DFT (r2SCAN) run on CdGa4P4Te in R3m finished: volume = 22.6 Å³ per atom
hybrid DFT (HSE06) run on Lu4SSe5 in Pm finished: lowest optical phonon at the zone centre (negative if imaginary) = 38.63 cm⁻¹
DFT-PBEsol run on rocksalt MgSe, +4.5% (110) biaxial strain finished: lowest optical phonon at the zone centre (negative if imaginary) = 102.2 cm⁻¹, mean electronic relative permittivity = 6.843, long-wavelength refractive index (mean over directions) = 2.616; vs measured: unstrained MgSe (rock salt, Fm-3m): refractive index 2.44 (at 589 nm); unstrained MgSe (rock-salt, Fm-3m): electronic permittivity 5.95
DFT (r2SCAN) run on Bi3La4PbZr4 in I4mm finished: density = 8.180 g/cm³, mean distance to the nearest neighbour = 3.194 Å, lattice constant a = 6.385 Å, lattice constant c = 17.48 Å, mean distance from Bi to its 9 nearest neighbours = 3.257 Å, mean distance from Pb to its 9 nearest neighbours = 3.249 Å
DFT (r2SCAN) run on B4P3Sb in Amm2, -0.75% uniaxial strain along [001] (remark: without LO-TO splitting) finished: highest zone-center phonon = 792 cm⁻¹
AM05 run on BaGa2In2 in I4/mmm, under an applied pressure of 4 GPa finished: volume = 23.6 Å³ per atom
mBEEF run on Al7GeSr2 in P-4m2 finished: volume = 22.2 Å³ per atom
DFT-PBEsol run on Cu3O3SSr in Pm finished: density of states within about 0.4 eV of the Fermi level = 0.288 states/eV per atom, highest zone-centre vibration of the computed cell = 561.4 cm⁻¹
WC run on AuCs2H in R-3m finished: bulk modulus = 11 GPa
DFT (r2SCAN) run on Ti2VSi6 in C222 finished: phonon-limited resistivity at 300 K = 14.0 μΩ cm
DFT (r2SCAN) run on Pb5SSe3Te in R3m (remark: without LO-TO splitting) finished: highest zone-center phonon = 201 cm⁻¹
DFT-PBEsol run on chalcopyrite As2CdSi in I-42d, [110]–[001] shear strain: +3% (remark: without LO-TO splitting) finished: highest zone-center phonon = 382 cm⁻¹
DFT (r2SCAN) run on GaIn4N5 in I-4m2 (remark: without LO-TO splitting) finished: highest zone-center phonon = 620 cm⁻¹
DFT-PBEsol run on In2S in P-3m1 finished: volume = 24.3 Å³ per atom
r²SCAN-L run on Cl6CsNb in R-3 (remark: doubtful) finished: hole mass (harmonic mean over directions) = 2.706 m_e
MACE-MPA-0 (machine-learned potential) run on AgCu2Ru in P3m1 finished: bulk modulus = 143 GPa